{"compound": "ScAsTe", "space_group": "P4/nmm", "method": "optB86b-vdW", "formation energy [eV/atom]": -1.03}
{"compound": "Hg4MnTe4Se", "space_group": "I-4", "method": "r²SCAN+rVV10", "formation energy [eV/atom]": -0.24}